With EAM (force field), we obtain for Ti2Fe (I4/mmm) (remark: doubtful: it relaxed to a cell whose proportions differ from the given one's by over 8%) a bulk modulus of 128 GPa. With DFT (r2SCAN), we obtain for Rb6TeSF2 (Fm-3m) a bulk modulus of 22 GPa. With DFT (PBEsol), we obtain for Sc5Ru4In (P4/mmm) a bulk modulus of 123 GPa. With DFT (PBEsol), we obtain for TaNb4Ru5 (P4/m) a bulk modulus of 254 GPa. Calculations on Rb5CuSb2 (R-3m) with PET-OMat-S+D3(BJ) (machine-learned potential) yield a bulk modulus of 15 GPa. With PET-MAD-S 1.6+D3(BJ) (machine-learned potential), we obtain for CaIn2S4 (calcium indium sulfide) (I422) a bulk modulus of 39 GPa. Calculations on Ti7Ni3 (P6_3mc) with EAM (force field) yield a bulk modulus of 110 GPa. With DFT (r2SCAN), we obtain for CsCrSe2 (R3m) a bulk modulus of 47 GPa. With DFT (PBEsol), we obtain for Sr2Pd4ZnSi3 (P-4m2) a bulk modulus of 105 GPa. Calculations on Rh3NiZn4 (P4/mmm) with hybrid DFT (HSE06) yield a bulk modulus of 175 GPa. Calculations on Sc6As2PSb3 (C2/m) with MACE-MPA-0 (machine-learned potential) yield a bulk modulus of 74 GPa. With SevenNet-0 (machine-learned potential), we obtain for Bi4Al3GaO12 (P2) a bulk modulus of 82 GPa.